Simulation summary

With PBEsol, we obtain for Ti$_5$C$_3$As$_2$ (R$\bar{3}$m, rhombohedral) a resistivity at 300 K of a square wire 8 nm wide of 42.6 μΩ cm.

Calculations on NbRhP (Pnma) with PBEsol yield a resistivity at 300 K of a square wire 8 nm wide of 138.3 μΩ cm.

Calculations on α-ThSi2-type lanthanum digermanide with PBEsol yield a resistivity at 300 K of a square wire 8 nm wide of 35.7 μΩ cm.

Calculations on V (Im-3m) with PBEsol yield a resistivity at 300 K of a square wire 8 nm wide of 26.6 μΩ cm.